DFT results

crystal, system, functional, remark, result
"native oxide of Co metal (wurtzite CoO(0001) model, 5.7 bridging OH groups per nm²)", "reaction C6H6N* + H2O → aniline + OH* at a full inhibitor layer of aniline (bound by aniline + OH* → C6H6N* + H2O; 3.6 per nm²), 1.40 nm² periodic slab model", HSE06-D3(BJ)//r2SCAN+rVV10, r2SCAN+rVV10 missed its lab check on layers' densities and losses, "transition-state energy (relative to the separated reactants) -0.53 eV; reaction energy (from the separated reactants to the adsorbed products) -0.55 eV; reaction energy (from the separated reactants to the separated products) 0.41 eV; reaction energy (from the separated reactants to the separated products, with the surface annealed) -0.04 eV; desorption energy of the gaseous product 0.96 eV"
dissociative attachment process e + SiHBr₃ → H⁻ + SiBr₃ in the gas phase, -, B2GP-PLYP-D3(BJ)//ωB97X-D3(BJ), not checked against measurements, thermochemical threshold energy at 0 K 3.12 eV
free pair of neutral palladium and iodine atoms, "lowest-lying state found, measured from the free-atom dissociation limit", scalar-relativistic ωB97M-V, not checked against measurements, interaction energy (0.8 Å apart) 679.6 eV; interaction energy (0.9 Å apart) 431.5 eV; interaction energy (1 Å apart) 276.9 eV; interaction energy (1.1 Å apart) 176.2 eV; interaction energy (1.2 Å apart) 112.1 eV; interaction energy (1.3 Å apart) 71.53 eV
CH3CH2CH adsorbed on Rh(211), -, r2SCAN+rVV10//rev-vdW-DF2, the same calculation in rev-vdW-DF2 missed its lab check; the slab's lower magnetic state isn't used, formation energy (against CH4(g) and H2(g)) 1.59 eV
gas-phase dissociative electron attachment e⁻ + InMe(nPr) → InMe⁻ + nPr, -, CCSD(T)//ωB97X-D3(BJ), not checked against measurements, thermochemical threshold energy at 0 K 0.74 eV
reaction SiCl₂CH₃* → CH₃* + SiCl₂* on Si-terminated PtSi(011) (axes b < a < c), -, harmonic transition-state theory on RPBE//rev-vdW-DF2, -, "log10 of the forward rate constant in s⁻¹ (200 °C) -4.3; log10 of the forward rate constant in s⁻¹ (300 °C) -1.4; log10 of the forward rate constant in s⁻¹ (400 °C) 0.7; log10 of the backward rate constant in s⁻¹ (300 °C, per site at unit coverages) -2.2"
SiH₃Br on Si-terminated C54-TiSi₂(111), -, rev-vdW-DF2, "a pose with a barely broken bond is lower; some starts fell apart, so it may be short-lived", zero-point energy change on adsorption 0.02 eV; net Bader charge on the adsorbate -0.03 e; work function change on adsorption (one adsorbate per 1.36 nm²) -0.10 eV; highest harmonic wavenumber of the adsorbate 2188 cm-1
the aqueous equilibrium [AuCl2(H2O)2]⁺ ⇌ [AuCl2(OH)(H2O)] + H⁺, -, r2SCAN-D4/SMD//B3LYP-D4 with no outer waters and a literature proton hydration energy, the same calculation in ωB97M-V/SMD missed its lab check; the method's mean absolute error on like measurements is 4.0 log units, pKa at 25 °C -7.9